Computed values

At the DFT (r2SCAN) level, the Ca_Al–H_i pair in sapphire (Al2O3) (charge 0, atom: O with 3 Al at 1.79 to 1.91 Å and 1 Ca at 2.07 Å, 2.1 Å from the defect) shows a QTAIM atomic charge of O in the ground state of -1.62 e and a change in O Bader charge relative to the perfect crystal of 0.05 e.
According to DFT (r2SCAN), the In_Hf–Mg_Hf pair in baddeleyite-type HfO2 (in the q = -1 charge state) has a Bader charge of one O atom 3.0 Å from the defect center (higher value of the 2 types at that distance) of -0.77 e, an average Bader charge of 2 O atoms 3.1 Å from the defect center (lower-valued of 2 types at that distance) of -1.33 e, a Bader charge of one O atom 3.1 Å from the defect center (higher value of the 2 types at that distance) of -1.28 e, a Bader charge on a single O atom at 3.8 Å from the defect centre of -1.33 e, a Bader charge on a single O atom at 3.9 Å from the defect centre of -1.37 e and a Bader charge on a single Hf atom at 4.4 Å from the defect centre of 2.64 e.